With scalar-relativistic LDA, we obtain for the Ag + Ta system (two neutral atoms in free space) (lowest state identified, atoms colliding head-on, vs. initial relative kinetic energy) (remark: not checked against measurements; lacks spin-orbit coupling, which matters here) a classical turning point at 1 eV of 1.943 Å, a classical turning point at 3 eV of 1.845 Å, a classical turning point at 10 eV of 1.659 Å, a classical turning point at 30 eV of 1.442 Å and a classical turning point at 100 eV of 1.185 Å. With ωB97M-V//PBE0-D3(BJ), we obtain for the gas-phase reaction SnMe3(O2CH) → SnHMe3 + CO2 (remark: not checked against measurements) a reaction enthalpy ΔHr at T = 298 K of 52.9 kJ/mol, a Gibbs energy change on reaction at 298 K and 1 bar of 13 kJ/mol, a Gibbs energy change on reaction at 500 K and 1 bar of -16 kJ/mol and a Gibbs energy change on reaction at 700 K and 1 bar of -45 kJ/mol.